At the r2SCAN+rVV10 level, Sn(OH)Br (space group C2/m) shows a Sn 5s electron count per atom (filled states) of 1.8, a tin 5s band centre (filled states only, valence band top at zero) of -4.48 eV, a Sn 5p electron count per atom (filled states) of 1.1, a tin 5p band centre (filled states only, valence band top at zero) of -3.47 eV, an O 2p electron count per atom (filled states) of 5.0 and an oxygen 2p band centre (filled states only, valence band top at zero) of -5.11 eV.
At the DFT (r2SCAN) level, YCu$_{2}$Sb$_{2}$ (space group Cmcm) shows a Sb 5p electron count per atom (filled states) of 3.6 and a normalized first moment of the occupied Sb 5p projected density of states about E$_{F}$ of -3.37 eV.
At the DFT (r2SCAN) level, Rb$_{3}$NaIrO$_{6}$ (space group R$\bar{3}$c) shows a Rb 4p electron count per atom (filled states) of 5.9, a rubidium 4p band centre (filled states only, valence band top at zero) of -9.86 eV, an Ir 5d electron count per atom (filled states) of 5.7, an iridium 5d band centre (filled states only, valence band top at zero) of -6.30 eV, an O 2p electron count per atom (filled states) of 4.9 and an oxygen 2p band centre (filled states only, valence band top at zero) of -2.44 eV.
According to r2SCAN+U, Cs$_{2}$MnP$_{4}$O$_{12}$ (space group P2$_{1}$/c) has a Cs 5p electron count per atom (filled states) of 6.0, a cesium 5p band centre (filled states only, valence band top at zero) of -6.62 eV, a Mn 3d electron count per atom (filled states) of 5.1, a manganese 3d band centre (filled states only, valence band top at zero) of -1.54 eV, a P 3p electron count per atom (filled states) of 1.1 and a phosphorus 3p band centre (filled states only, valence band top at zero) of -6.39 eV.
According to DFT (r2SCAN), AcSbO2Se (space group Cmcm) has an Ac 6d electron count per atom (filled states) of 1.4, an actinium 6d band centre (filled states only, valence band top at zero) of -3.13 eV, an Ac 5f electron count per atom (filled states) of 0.5, an actinium 5f band centre (filled states only, valence band top at zero) of -2.72 eV, a Sb 5s electron count per atom (filled states) of 1.5 and an antimony 5s band centre (filled states only, valence band top at zero) of -6.89 eV.
At the DFT (r2SCAN) level, LaIrIn3 (space group Pnma) shows an In 5s electron count per atom (filled states) of 1.1, a normalized first moment of the occupied In 5s projected density of states about E$_{F}$ of -5.78 eV, an In 5p electron count per atom (filled states) of 2.0 and a normalized first moment of the occupied In 5p projected density of states about E$_{F}$ of -3.02 eV.
According to r2SCAN+U, Na$_{2}$SrPuBr$_{8}$ (space group P2/m) has a Pu 6d electron count per atom (filled states) of 2.3, a Pu 5f electron count per atom (filled states) of 4.9, a plutonium 5f band centre (filled states only, valence band top at zero) of -2.32 eV, a Br 4p electron count per atom (filled states) of 5.5 and a bromine 4p band centre (filled states only, valence band top at zero) of -1.45 eV.
At the r2SCAN+U level, CaLaFeTaO$_{6}$ (space group Pc) shows a Ta 5d electron count per atom (filled states) of 2.4, a tantalum 5d band centre (filled states only, valence band top at zero) of -5.29 eV, an O 2p electron count per atom (filled states) of 5.0 and an oxygen 2p band centre (filled states only, valence band top at zero) of -3.85 eV.